formula, space group, case, method, remark, effective mass of electrons [m0]
MgZnRh4O8, F-43m, -, GGA-PBE, -, 0.57
BaSrTiSnO6, Pmmm, -, r²SCAN, doubtful, 3.46
InAlGa2As2Sb2, Pm, -, mBJ, -, 0.12
BiSbSeTe2, P2/m, "isolated sheet, number of layers: 1", optB88-vdW, -, 0.10